{"compound": "otherwise adsorbate-free Ge(001)-(2×1)", "system": "reaction C3H7* → H* + C3H6(g) (β-hydride elimination; the group's β H atom goes to a surface Ge atom that is two bonds from its site) at the two atoms of one dimer (Ge-C3H7 and Ge-H), surface supercell of 2.56 nm²", "method": "r2SCAN+rVV10", "interatomic distance of the newly created H-Ge bond in the reaction product [Å]": 1.55}